DFT results

wurtzite Al0.75Sc0.25N with Mg on 4.17% of the cation sites and O on 4.17% of the anion sites, stress-free, one quasi-random Al34Sc12Mg2N46O2 cell
functional: HSE06 hybrid DFT
remark: this method missed its lab check
calculated electronic band gap (counting any defect levels): 4.52 eV

(In, Lu)-codoped w-AlN with In on 8.33% and Lu on 8.33% of cation sites, fully relaxed, single Al40In4Lu4N48 SQS
functional: r2SCAN+rVV10
remark: the same calculation in HSE06 missed its lab check
calculated electronic band gap (counting any defect levels): 3.71 eV